{"compound": "intermetallic PtCo3Ga4", "space_group": "R3, no. 146", "system": "ferromagnetic (0001) sheets with alternating magnetization", "method": "r²SCAN", "magnetic moment [Bohr magnetons per atom]": 0.00}
{"compound": "intermetallic CoNiFe6", "space_group": "Cmmm, no. 65", "system": "under +6.75% shear between [010] and [100]", "method": "r²SCAN", "magnetic moment [Bohr magnetons per atom]": 2.34}
{"compound": "intermetallic MoMnIr6", "space_group": "P-6m2, no. 187", "method": "N12", "remark": "not the ground state", "magnetic moment [Bohr magnetons per atom]": 0.29}
{"compound": "lithium lanthanum ruthenium oxide LiLa2RuO6", "space_group": "P2_1/c, no. 14", "system": "uniaxially strained by +2% along [100]", "method": "TASK", "magnetic moment [Bohr magnetons per atom]": 0.30}